1. Sn2Zn3Pt3 [Pmm2, no. 25], -1.6% axial strain in the [100] direction: DFT (PBEsol) cell volume per atom 17.0 Å³ per atom